First-principles data

ZnO with Li impurities at 10^15 cm⁻³, grown at 800 °C under conditions corresponding to 1 on a scale from anion-poor (0) to anion-rich (1); r²SCAN; Fermi level position at room temperature 0.294 eV; acceptor ionisation energy 0.234 eV; log₁₀ solid solubility (cm⁻³) 20.65; dopant chemical potential relative to saturation -1.77 eV